Computed values

- Sc2SeS (R3m), (11-20) surface, 9.1 Å film: DFT (PBEsol) E<sub>vac</sub> − E<sub>F</sub> 3.3 eV